{"compound": "HfSiC2", "space_group": "R3m", "method": "r²SCAN", "atomic volume [Å3/atom]": 13.1}
{"compound": "Nb₃Hf₃C₂N₄", "space_group": "C2/m", "method": "PET-OMat-S (machine-learned potential)", "atomic volume [Å3/atom]": 11.6}